r²SCAN on HSE06 geometries gives selenium substituting for nitrogen in aluminum nitride AlN (charge 0, spin 1/2, about Cs symmetry, nucleus: Al with 4 N at 1.90 to 1.92 Å and 1 Al at 2.64 Å, 2.64 Å from the atom with the most spin, mean of 2 alike) (remark: the isotropic part lacks core polarization) an a_iso(²⁷Al) of 11.0 MHz and a ²⁷Al anisotropic hyperfine constant b (A∥ = a + 2b) of 8.94 MHz.
r²SCAN+rVV10 predicts that Li-Ti co-doped h-BN-like GaN (12.5% Li, 25% Ti of cation sites), constrained to be planar (stress-free, one quasi-random Ga30Ti12Li6N48 cell) (remark: not checked against measurements) has an energy referenced to the wurtzite polymorph of 170.8 meV per formula unit.